DFT results

- monoclinic HfO2 (P21/c), La on Hf's site next to W on Hf's site, charge -2, spin 3/2, about C1 symmetry, nucleus: Hf with 7 O at 2.06 to 2.19 Å, 3.2 Å from the atom with the most spin: r2SCAN on HSE06 geometries net spin on the atom (in its Voronoi cell) 0.008 electrons